DFT results

CsGdCl4 (P-1)
functional: r²SCAN
ρ: 3.80 g cm⁻³
energy above the convex hull of competing phases: 18 meV atom⁻¹
atomization energy per atom: 4.19 eV per atom